| Compound | Space group | Case | Theory | Remark | Highest phonon wavenumber at q = 0 (without LO–TO splitting) [1/cm] |
|---|---|---|---|---|---|
| Ag2GeSiSe4 | Fmm2, #42 | - | r2SCAN | without LO-TO splitting | 420 |
| Cs2MgH4 | I4/mmm | - | AM05 | without LO-TO splitting | 989 |
| B2Al2PAs3 | Cm | - | r²SCAN+D3(BJ) | without LO-TO splitting | 666 |
| Rh-Ni-Hg compound RhNiHg2 | P4/mmm, #123 | fixed RhNiZn2 cell | PBEsol | without LO-TO splitting | 333 |
| L12 Fe3Ga | - | - | HISS | without LO-TO splitting | 284 |
| Rb2InH5 (rubidium indium hydride) | I4mm, #107 | - | HISS | without LO-TO splitting | 1661 |
| Li3YAs2 (lithium yttrium arsenide) | P-3m1, #164 | - | PBEsol | without LO-TO splitting | 455 |
| digallium pentatelluride | I4/m, #87 | +1.5% strain applied along the [100] axis | r2SCAN | without LO-TO splitting | 233 |